Compound, Space group, Functional, ΔH_f [eV/atom]
BaSr2O3, P-3m1, r2SCAN, -2.88